Calculated properties

Crystal; Symmetry; System; Functional; Remark; Result
α-Al2O3; R-3c, #167; complex of hafnium on the aluminum site and an oxygen vacancy, charge 0, spin 1/2, about C1 symmetry, nucleus: Al with 5 O at 1.81 to 2.02 Å, 2.69 Å from the atom with the most spin; PBEsol on HSE06 geometries; the isotropic part lacks core polarization; "²⁷Al Fermi contact coupling A_iso 204 MHz; axial part b of the aluminum-27 hyperfine interaction (A∥ = A_iso + 2b) 14.4 MHz"
the reaction AlClI3* → AlClI2* + I* on Al-terminated NiAl(100); -; -; harmonic transition-state theory on RPBE//rev-vdW-DF2; an adsorbate has partly split; "base-10 logarithm of the forward reaction rate constant in s⁻¹ at 200 °C 12.0; base-10 logarithm of the forward reaction rate constant in s⁻¹ at 300 °C 12.1; base-10 logarithm of the forward reaction rate constant in s⁻¹ at 400 °C 12.1"
beta-Ga2O3; C2/m; Mg on Ga's site next to S on O's site, in its lowest form at each charge; hybrid DFT (HSE06); not checked against measurements; "ε(3+/+) − Ev 1.72 eV; d(ET − EV)/dp, +3/+1 level -16 meV/GPa; pressure coefficient of EC − ε(+3/+1) 63 meV/GPa"
wurtzite AlN alloyed with Zn and Ti at 8.33% and 8.33% of the cation sites, respectively; -; (0001) film at +1% biaxial strain, one quasi-random Al40Zn4Ti4N48 cell, uniform polarization reversal through the layered hexagonal structure; HSE06 on r2SCAN+rVV10 geometries; not checked against measurements; ΔEsw (switching barrier) 285.7 meV per formula unit
initially bare Mo(100), then modified (added N: 1.3 per nm²); -; recoil ejection of Mo from the surface, kick along the outward normal to the Mo atom, which has 9 Mo-Mo and 1 Mo-N bonds to the surface and lies 0.60 Å below the highest atom, 0.79 nm² cell at 0 K; r2SCAN+rVV10 on r2SCAN geometries; "the same calculation in r2SCAN missed its lab check on differences between elements' cohesive energies; r2SCAN probably overstates the slab's magnetism"; neutral Mo removal energy at frozen geometry 6.90 eV
sp²-bonded amorphous BN; -; reaction B-N + H2S → B-SH + H-N of one molecule with one B-N bond, at one 1.41 Å bond picked for a low transition state, with the attacked B bonded to 3 N, and the leaving N to 3 B at angles of 112° and 123° to the bond, at the transition state; r2SCAN+rVV10; "the glass is a bond-switching model; other bonds change too; the highest of 2 saddles; the attacked bond doesn't fully break"; "leaving-group distance d(B–N_lg) at the attacked B 1.53 Å; B(attacked)–S(molecule) distance 2.53 Å; S–H distance (S from the molecule, H the transferred atom) 2.33 Å; r(leaving N···transferred H) 1.03 Å"
amorphous In-Ga-Zn-O (In:Ga:Zn = 1:1:2); -; "Zn atom (bonded to 4 O; 3.53 Å from the defect) at an O vacancy (charge +2; the missing O was bonded to 2 In and 1 Ga; nearest metals In at 2.3 Å, In at 2.3 Å, Ga at 3.2 Å, Ga at 3.3 Å and Ga at 3.3 Å)"; LAK on r2SCAN geometries; "such values missed their lab check; a learned potential made the glass; includes a lasting rearrangement of the glass"; nuclear quadrupole coupling constant C_Q of ⁶⁷Zn 28.1 MHz
KTaO3 perovskite; -; (111) film at +2% biaxial strain, space group Cm, pseudocubic axes a ≤ b ≤ c, single domain at 0 K and fixed strain; DFT (PBEsol); "the same calculation in r2SCAN+rVV10 missed its lab check; functionals disagree over twofold along one direction; functionals disagree on how polar it is; the cell is polar, so this may be a frozen ferroelectric's response; the soft mode is very sensitive to the pseudopotentials"; "orientationally averaged static dielectric constant 154; static dielectric constant εs normal to the film plane 122; static dielectric tensor component εaa 187; b-axis static k value 187; static relative permittivity along the c axis 89.2"